Computed values

antimony telluroiodide (space group P3m1) | r2SCAN+D4 | bulk elastic modulus 20 GPa